Q: What does PBE0@PBE give for Si2CGe (space group I-42d) (-1.5% equibiaxial strain in (100)) (remark: doubtful: the step to a band edge, which was taken from another method's bands, may not hold here)?
A: The theoretical electronic band gap is 1.52 eV.

Task: estimate the DFT-PBE result for Cs2KGaF6 (space group Fm-3m).
Answer: theoretical electronic band gap 5.93 eV

Task: estimate the GW (G0W0 from PBE) result for BaTiO3 (space group Amm2).
Answer: theoretical electronic band gap 3.73 eV
Measurements on BaTiO3 (tetragonal, P4mm) find a band gap of 3.3 eV.

Q: What does HSE06@PBE give for CuAu-ordered GaAlAs2 (space group P-4m2) (+1% uniaxial strain along [001])?
A: The theoretical electronic band gap is 1.83 eV.